Q: What does ωB97M-V//r2SCAN+rVV10 give for the reaction [C3H7O]* + Hf(NMe2)4 → NMe2* + [C3H7O]Hf(NMe2)3 (Hf(NMe2)4 = tetrakis(dimethylamido)hafnium) at a full inhibitor layer of isopropanol (bound by iPrOH + OH* → C3H7O* + H2O; 5.0 per nm²), less one molecule per cell, on OH-terminated amorphous HfO2 (6.7 OH nm⁻²) (supercell area of 1.19 nm²) (remark: not checked against measurements; an unconfirmed saddle; one patch of a glass that a learned potential made)?
A: The transition-state energy (relative to the separated reactants) is 1.85 eV and the activation barrier (from the adsorbed state) is 2.65 eV.

Task: estimate the optB88-vdW//r2SCAN+rVV10 result for the reaction TiI4 → TiI3* + I* at a full inhibitor layer of butanethiol (bound by BuSH → C4H9S* + ½ H2; 5.7 per nm²) on bare Ru(0001) (1.57 nm² cell) (remark: not checked against measurements; its electronic state is in doubt; the inhibitors move aside, over an unknown barrier; the top may be a constrained point on the way into the layer).
Answer: transition-state energy (relative to the separated reactants) 3.52 eV

Q: What does HSE06-D3(BJ)//r2SCAN+rVV10 give for the reaction [C2H5S2]* + Ru(tmm)(CO)3 → [C2H5S2]Ru(tmm)(CO)2* + CO (Ru(tmm)(CO)3 = tricarbonyl(trimethylenemethane)ruthenium) at a full inhibitor layer of 1,2-ethanedithiol (bound by ethanedithiol + NH2* → C2H5S2* + NH3; 3.4 per nm²) on amorphous Si3N4 with 4.3 NH2 and 4.3 NH per nm² (1.16 nm² cell) (remark: not checked against measurements; an unconfirmed saddle; its edge-sharing tetrahedra may be unusually reactive; one patch of a glass that a learned potential made; the reference layer relaxed to a lower form; the slab has a lower form)?
A: The transition-state energy (relative to the separated reactants) is 1.13 eV.

Q: What does r2SCAN+rVV10 give for the reaction [C2H5O]* + Mo(cht)(CO)3 → [C2H5O]Mo(cht)(CO)2* + CO (Mo(cht)(CO)3 = tricarbonyl(cycloheptatriene)molybdenum) at a full inhibitor layer of ethanol (bound by EtOH → C2H5O* + ½ H2; 6.7 per nm²) on clean TiN (100) facet (supercell area of 1.78 nm²) (remark: not checked against measurements; from a constrained structure, not a true saddle)?
A: The transition-state energy (relative to the separated reactants) is 4.17 eV.

Task: estimate the r2SCAN+rVV10 result for the reaction [C2H3O2]* + CoCp(CO)2 → [C2H3O2]Co(C5H5)(CO)* + CO (CoCp(CO)2 = dicarbonyl(cyclopentadienyl)cobalt) at a full inhibitor layer of acetic acid (bound by AcOH + OH* → C2H3O2* + H2O; 0.7 per nm²) on amorphous SiO2 with a methylated surface, used as a model of SiOCH, having 2.8 Si-CH3 and 1.4 OH per square nanometer (supercell area of 1.45 nm²) (remark: not checked against measurements; one patch of a glass that a learned potential made; the slab may have a lower form).
Answer: transition-state energy (relative to the separated reactants) 1.52 eV, activation barrier (from the adsorbed state) 2.25 eV, reaction energy (from the separated reactants to the adsorbed products) 1.19 eV and reaction energy (from the separated reactants to the separated products) 1.44 eV

Q: What does r2SCAN+rVV10 give for the reaction [C6H13F3NSi]* + Hf(NMe2)4 → NMe2* + [C6H13F3NSi]Hf(NMe2)3* (Hf(NMe2)4 = tetrakis(dimethylamido)hafnium) at a full inhibitor layer of (dimethylamino)dimethyl(3,3,3-trifluoropropyl)silane (bound by SiMe2(C2H4CF3)(NMe2) → SiC6H13NF3* + CH3*; 1.3 per nm²) on clean W(110) surface (supercell area of 1.48 nm²) (remark: not checked against measurements; an unconfirmed saddle; the reference layer relaxed to a lower form)?
A: The transition-state energy (relative to the separated reactants) is 1.46 eV and the activation barrier (from the adsorbed state) is 2.59 eV.

Task: estimate the rev-vdW-DF2//r2SCAN+rVV10 result for the reaction O-H* + Hf(NMe2)4 → O-Hf(NMe2)3* + HNMe2 (Hf(NMe2)4 = tetrakis(dimethylamido)hafnium) at a full inhibitor layer of bis(dimethylamino)dimethylsilane (bound by SiMe2(NMe2)2 + H* → SiC4H12N* + C2H7N; 2.0 per nm²), less one molecule per cell, on amorphous MoO3 with 4.1 OH per nm² (a model of molybdenum's native oxide) (1.46 nm² cell) (remark: not checked against measurements; from a constrained structure, not a true saddle; its electronic state is in doubt; one patch of a glass that a learned potential made).
Answer: transition-state energy (relative to the separated reactants) -1.32 eV and activation barrier (from the adsorbed state) 0.28 eV

Task: estimate the HSE06-D3(BJ)//r2SCAN+rVV10 result for the reaction O-[C6H11]* + Ru(EtCp)2 → O-Ru(EtCp)* + [C6H11]EtCp* (Ru(EtCp)2 = bis(ethylcyclopentadienyl)ruthenium) at a full inhibitor layer of 3-hexyne (bound by hexyne + H* → C6H11*; 2.8 per nm²), less one molecule per cell, on (0001) surface of wurtzite CoO bearing 5.7 bridging OH groups per square nanometre, representing cobalt native oxide (supercell area of 1.40 nm²) (remark: not checked against measurements; a higher saddle may lie on the way; an unconfirmed saddle).
Answer: transition-state energy (relative to the separated reactants) 2.76 eV and activation barrier (from the adsorbed state) 3.68 eV

Q: What does rev-vdW-DF2//r2SCAN+rVV10 give for the reaction Ru(EtCp)2 → Ru(EtCp)* + EtCp* (Ru(EtCp)2 = bis(ethylcyclopentadienyl)ruthenium) at a full inhibitor layer of 1,2,4-triazole (bound by triazole → C2H2N3* + ½ H2; 5.4 per nm²), less one molecule per cell, on clean Cu(111) surface (supercell area of 1.48 nm²) (remark: not checked against measurements; a lower path may exist; from a constrained structure, not a true saddle; the inhibitors move aside, over an unknown barrier)?
A: The transition-state energy (relative to the separated reactants) is 1.93 eV and the activation barrier (from the adsorbed state) is 2.60 eV.

Task: estimate the optB88-vdW//r2SCAN+rVV10 result for the reaction [C2H3O2]* + Ta(NMe2)5 → NMe2* + [C2H3O2]Ta(NMe2)4* (Ta(NMe2)5 = pentakis(dimethylamido)tantalum) at a full inhibitor layer of acetic acid (bound by AcOH → C2H3O2* + ½ H2; 5.2 per nm²) on bare cubic TaN(100), distorted (1.54 nm² cell) (remark: not checked against measurements; a structure isn't fully relaxed; from a constrained structure, not a true saddle; the ideal slab's distortion is peculiar to this cell).
Answer: transition-state energy (relative to the separated reactants) 3.21 eV

Q: What does r2SCAN+rVV10 give for the reaction Hf(NMe2)4 → Hf(NMe2)3* + NMe2* (Hf(NMe2)4 = tetrakis(dimethylamido)hafnium) at a full inhibitor layer of butanal (bound by butanal → C4H7O* + ½ H2; 6.1 per nm²) on clean Co(0001) surface (supercell area of 1.47 nm²) (remark: not checked against measurements; a structure isn't fully relaxed; from a constrained structure, not a true saddle)?
A: The transition-state energy (relative to the separated reactants) is 5.21 eV and the activation barrier (from the adsorbed state) is 5.78 eV.

Q: What does optB88-vdW//r2SCAN+rVV10 give for the reaction [C6H6N]* + MoO2Cl2 → Cl* + [C6H6N]MoO2Cl at a full inhibitor layer of aniline (bound by aniline → C6H6N* + ½ H2; 3.9 per nm²) on Mo(110), with half a layer of O in threefold hollows (2×1) (1.82 nm² cell) (remark: not checked against measurements; from a constrained structure, not a true saddle)?
A: The transition-state energy (relative to the separated reactants) is 0.86 eV and the activation barrier (from the adsorbed state) is 1.48 eV.